Calculated properties

With r²SCAN, we obtain for a neutral Hf vacancy (V<sub>Hf</sub>) (site 3 of 3) in ordered Hf<sub>1.5</sub>Zr<sub>0.5</sub>CN (R3m, No. 160) (32-site supercell, all Δμ = 0 relative to the elemental phases) a defect formation enthalpy ΔH<sub>f</sub> of 5.4 eV.